InGaZnO4 (amorphous, low density, 5.53 g/cm³), Zn atom (bonded to 5 O; 3.76 Å from the defect) at an O vacancy holding one H (charge -1; as H on metal; the missing O was bonded to 3 In and 1 Ga; nearest metals Ga at 2.0 Å, In at 2.2 Å, In at 2.3 Å, In at 2.7 Å and In at 3.0 Å) / LAK on r2SCAN geometries (remark: such values missed their lab check; a learned potential made the glass; metals trap two of the electrons, and in HSE06 such forms are almost never as stable as charge +1; the sign means little, as η is near 1) / ⁶⁷Zn NQCC (C_Q): -13.6 MHz
amorphous oxide with a metal composition of In:Ga:Zn = 1:3:2, Zn atom (bonded to 4 O at 1.89 to 2.02 Å), undefected host, quenched structure no. 7 / r2SCAN with semicore states (remark: such values missed their lab check; a learned potential made the glass) / ⁶⁷Zn NQCC (C_Q): -22.5 MHz